{"formula": "Pd2GeSi", "sg": "Pmc21", "case": "(010) surface, 12.6 Å film", "xc": "MACE-MPA-0 (machine-learned potential)", "surface energy [J/m2]": 1.4}
{"formula": "orthorhombic ordered PbS₀.₅Se₀.₅(100) surface", "sg": "Pmn2₁", "case": "film 6.4 angstroms in thickness", "xc": "LDA", "remark": "doubtful: it includes the strain energy of another functional's geometry", "surface energy [J/m2]": 0.6}
{"formula": "trigonal ordered In₀.₅Ga₀.₅Sb₀.₅As₀.₅(112̄0) surface", "sg": "P3m1", "case": "film 8.7 angstroms in thickness", "xc": "PBEsol", "remark": "doubtful: it includes the strain energy of another functional's geometry", "surface energy [J/m2]": 0.5}
{"formula": "trigonal yttrium aluminum germanide (YAl₂Ge₂)", "sg": "P3̄m1", "case": "(112̄0) facet, film 8.5 angstroms in thickness", "xc": "PBEsol", "surface energy [J/m2]": 1.1}
{"formula": "zinc monoselenide (ZnSe)", "case": "(110) facet, film 11.9 angstroms in thickness", "xc": "PBE+D3", "surface energy [J/m2]": 0.6, "lab value": "surface energy = 0.6 J/m² ((110) face, fracture energy, fracture experiments)"}
{"formula": "hexagonal CdClHO(112̄0) surface", "sg": "P6₃mc", "case": "film 9.1 angstroms in thickness", "xc": "MACE-MPA-0 (machine-learned potential)", "surface energy [J/m2]": 0.3}
{"formula": "In2PSb", "sg": "P3m1", "case": "(11-20) surface, 4.4 Å film", "xc": "PET-OMAD-S (machine-learned potential)", "surface energy [J/m2]": 0.4}
{"formula": "hexagonal ordered PdSe₀.₅Te₀.₅(112̄0) surface", "sg": "P6̄m2", "case": "film 8.1 angstroms in thickness", "xc": "SevenNet-l3i5 (machine-learned potential)", "surface energy [J/m2]": 0.3}
{"formula": "orthorhombic ordered Hf₀.₅Ti₀.₅Si₂(010) surface", "sg": "Amm2", "case": "film 5.4 angstroms in thickness", "xc": "PET-OMat-S (machine-learned potential)", "surface energy [J/m2]": 1.9}
{"formula": "orthorhombic AlGeNa₃Se(010) surface", "sg": "Ima2", "case": "film 6.9 angstroms in thickness", "xc": "PET-OMat-S (machine-learned potential)", "surface energy [J/m2]": 0.2}
{"formula": "orthorhombic intermetallic WMo₂(010) surface", "sg": "Fmmm", "case": "film 6.7 angstroms in thickness", "xc": "r²SCAN", "surface energy [J/m2]": 3.2}
{"formula": "trigonal magnesium beryllium arsenide (MgBe₂As₂)", "sg": "P3̄m1", "case": "(112̄0) facet, film 3.8 angstroms in thickness", "xc": "LDA", "remark": "doubtful: it includes the strain energy of another functional's geometry", "surface energy [J/m2]": 0.8}
{"formula": "hexagonal gallium monoselenide (GaSe)", "sg": "P6₃/mmc", "case": "(101̄0) facet, film 16.3 angstroms in thickness", "xc": "LDA", "remark": "doubtful: it includes the strain energy of another functional's geometry", "surface energy [J/m2]": 0.5}
{"formula": "rhombohedral ordered Na₀.₅K₀.₅Cl(112̄0) surface", "sg": "R3̄m", "case": "film 4.3 angstroms in thickness", "xc": "PET-OMat-S (machine-learned potential)", "surface energy [J/m2]": 0.2}
{"formula": "monoclinic Ge₂O₆Sn(001) surface", "sg": "C2/c", "case": "film 10.6 angstroms in thickness", "xc": "PBE+D3(BJ)", "remark": "doubtful: it includes the strain energy of another functional's geometry", "surface energy [J/m2]": 1.5}
{"formula": "orthorhombic S₂SeZn₃(010) surface", "sg": "Imm2", "case": "film 11.6 angstroms in thickness", "xc": "PBEsol", "surface energy [J/m2]": 0.5}
{"formula": "gamma-CuTi-type AgTi(100) surface", "case": "film 10.2 angstroms in thickness", "xc": "SevenNet-0 (machine-learned potential)", "surface energy [J/m2]": 1.4}
{"formula": "tetragonal silver monoxide(001) surface", "case": "film 6.9 angstroms in thickness", "xc": "MACE-MPA-0 (machine-learned potential)", "surface energy [J/m2]": 0.7}
{"formula": "L12 Ag₃Au(111) surface", "case": "film 7.0 angstroms in thickness", "xc": "EAM (force field)", "surface energy [J/m2]": 0.9}
{"formula": "cubic sodium bismuth selenide (NaBiSe₂)", "sg": "Fd3̄m", "case": "(001) facet, film 9.1 angstroms in thickness", "xc": "LDA", "remark": "doubtful: it includes the strain energy of another functional's geometry", "surface energy [J/m2]": 0.4}
{"formula": "GaBAl2As2Sb2", "sg": "Cm", "case": "(010) surface, 10.0 Å film", "xc": "PET-MAD-S 1.6+D3(BJ) (machine-learned potential)", "surface energy [J/m2]": 0.8}
{"formula": "BNbO4", "sg": "I41/amd", "case": "(110) surface, 8.9 Å film", "xc": "PBE", "surface energy [J/m2]": 1.2}
{"formula": "Pt2Mo-type Ni₂V(001) surface", "sg": "Immm", "case": "film 15.0 angstroms in thickness", "xc": "r²SCAN", "remark": "doubtful: it includes the strain energy of another functional's geometry", "surface energy [J/m2]": 3.0}
{"formula": "rhombohedral ordered Cd₀.₂Zn₀.₈Se₀.₆Te₀.₄(112̄0) surface", "sg": "R3m", "case": "film 6.2 angstroms in thickness", "xc": "optB88-vdW", "remark": "doubtful: it includes the strain energy of another functional's geometry", "surface energy [J/m2]": 0.4}
{"formula": "cubic dilithium oxide (Li₂O)", "sg": "Fm3̄m", "case": "(111) facet, film 15.9 angstroms in thickness", "xc": "MACE-MPA-0 (machine-learned potential)", "surface energy [J/m2]": 0.4}
{"formula": "orthorhombic GeSiTi(100) surface", "sg": "Fdd2", "case": "film 4.9 angstroms in thickness", "xc": "MACE-MPA-0 (machine-learned potential)", "surface energy [J/m2]": 1.2}
{"formula": "hexagonal indium carbide (InC)", "sg": "P6₃/mmc", "case": "(0001) facet, film 10.0 angstroms in thickness", "xc": "r²SCAN", "remark": "doubtful: it includes the strain energy of another functional's geometry", "surface energy [J/m2]": 0.5}
{"formula": "NaY2ScS4", "sg": "C2/m", "case": "(010) surface, 9.7 Å film", "xc": "PET-OMat-S (machine-learned potential)", "surface energy [J/m2]": 0.9}
{"formula": "rutile hafnium dioxide(110) surface", "sg": "P4₂/mnm", "case": "film 3.5 angstroms in thickness", "xc": "PBE", "surface energy [J/m2]": 2.0}
{"formula": "monoclinic yttrium scandium nitride (Y₂Sc₃N₅)", "sg": "C2/m", "case": "(100) facet, film 4.7 angstroms in thickness", "xc": "MACE-MPA-0 (machine-learned potential)", "surface energy [J/m2]": 2.6}
{"formula": "trigonal tellurium(0001) surface", "sg": "P3₁21", "case": "film 9.9 angstroms in thickness", "xc": "r2SCAN+rVV10", "remark": "doubtful: it includes the strain energy of another functional's geometry", "surface energy [J/m2]": 0.5}
{"formula": "orthorhombic zinc metatitanate (ZnTiO₃)", "sg": "Pna2₁", "case": "(010) facet, film 10.2 angstroms in thickness", "xc": "PBE+U", "remark": "doubtful: it includes the strain energy of another functional's geometry", "surface energy [J/m2]": 1.2}